Calculated properties

| compound | system | functional | Ru-C bond length in the transition state (breaking bond) [Å] | imaginary frequency of the transition state (magnitude, rigid slab) [cm⁻¹] | net Bader charge of the adsorbate at the transition state [e] | ZPE correction to E_a,fwd [eV] |
|---|---|---|---|---|---|---|
| reaction Ru(chd)(CO)3* → Ru(chd)(CO)2* + CO* on Ru(0001) precovered with 7.5 H per nm² | 1.59 nm² cell, chd: 1,3-cyclohexadiene | rev-vdW-DF2 | 2.66 | 65 | -1.08 | -0.01 |